Computed values

HfZrO4 in Pc, F on O's site next to F on O's site, polar orthorhombic phase, Hf and Zr in alternate (001) planes, charge +1, spin 1/2, on the O site with 1 Hf and 2 Zr at a mean 2.11 Å and the O site with 2 Hf and 1 Zr at a mean 2.11 Å, about C1 symmetry, nucleus: F with 2 Hf at 2.14 to 2.28 Å and 1 Zr at 2.33 Å, part of the defect, 2.33 Å from the atom with the most spin; hybrid DFT (HSE06) (remark: this charge is never the stable one; in a test radical the isotropic part was over 25% off the all-electron value); principal value of A(¹⁹F) with the smallest magnitude 12.0 MHz; ¹⁹F hyperfine A-tensor eigenvalue with the second-largest absolute value 13.6 MHz; largest-magnitude principal value of the ¹⁹F hyperfine tensor 25.1 MHz; core-polarization contribution to the isotropic ¹⁹F hyperfine constant 0.16 MHz